Calculated properties

Within DFT-r2SCAN, AgZr4InC2 (P-6m2) is found to have a formation energy of -0.7 eV per atom.